First-principles data

r2SCAN+U gives monoclinic MnVP$_2$O$_7$ (C2) (at 300 K) a heat capacity weighted anharmonic linewidth percent of frequency of 4.0.
r2SCAN gives benitoite-type TlGe$_3$TaO$_9$ (at 300 K) a heat capacity weighted anharmonic linewidth percent of frequency of 4.8.
r2SCAN+U predicts that Co2(OH)3Br (C2/m) (at 300 K) has a heat capacity weighted anharmonic linewidth percent of frequency of 2.5.
r2SCAN predicts that monoclinic MnHC$_2$O$_3$ (P2$_1$/c) (at 300 K) has a heat capacity weighted anharmonic linewidth percent of frequency of 4.1.
r2SCAN gives hexagonal Pb$_2$(BO$_3$)F (P6$_3$/m) (at 300 K) a heat capacity weighted anharmonic linewidth percent of frequency of 6.1.
r2SCAN predicts that tetragonal K$_2$PbP$_4$O$_{12}$ (I$\bar{4}$) (at 300 K) has a heat capacity weighted anharmonic linewidth percent of frequency of 4.1.
r2SCAN predicts that CsPt(SO4)2 (P-1) (at 300 K) has a heat capacity weighted anharmonic linewidth percent of frequency of 2.5.